compound & space group & system & theory & remark & result \\
\hline
Ge1 Ni1 Zr4(1 0 0) surface & I422 & 6.5 Å thin film & DFT-HSE06 & - & computed band gap 0.00 eV \\
Br2 Hf1 I2 & P2/c & neutral Br vacancy (V_Br), supercell size: 30 atoms & r2SCAN+D3(BJ) & - & mean outward shift of the defect site's first shell of neighbours 0.722 Å; largest shift of a host atom 0.762 Å \\
HgVO3 & P-1 & - & DD-RSH-CAM & - & computed band gap 3.15 eV \\
Cu2 Ga1 La2 & C2/m & Au at the Cu position (Au_Cu), site fraction 1/14 & mBEEF & doubtful: it includes the strain energy of another functional's geometry & substitution energy -1.16 eV \\
Ge1 La5 Rh2 & Fmmm & As at the Ge position (As_Ge), site fraction 1/4 & DFT-PBEsol & - & substitution energy -0.91 eV \\
B2 Co3 Zr1 & P6/mmm & C at the B position (C_B), site fraction 1/12 & PET-OMat-S (machine-learned potential) & - & substitution energy 1.21 eV \\
Ba1 Co1 O6 Os1 & P312 & neutral F at an interstitial site (Fᵢ), supercell size: 27 atoms & vdW-DF2 & - & net spin moment of the cell 1.998 μB; largest spin moment on one atom 0.572 μB \\
Ag1 Au1 Mg1 Zr1 & F4̄3m & Ta at the Zr position (Ta_Zr), site fraction 1/8 & DFT-HSE06 & doubtful: it includes the strain energy of another functional's geometry & substitution energy 1.74 eV \\
Ag1 Ti1 & - & (101)-cut slab, approximately 14 Å thick, with Cd on the outermost Ag sites & DFT-HSE06 & - & computed band gap 0.00 eV \\
KCuH2 & I-42d & - & TPSS & - & computed band gap 2.45 eV \\
Ba5 In2 Zn1(0 1 0) surface & Pbam & 7.1 Å thin film & DFT-r2SCAN & - & computed band gap 0.00 eV \\
Co2 Cu2 Ni3 & I4mm & neutral Ni-on-Cu antisite defect (Ni_Cu) (next to 8 Cu and 4 Ni), relative to the pure elements, supercell of 35 atoms & DFT-r2SCAN & - & formation energy 0.09 eV \\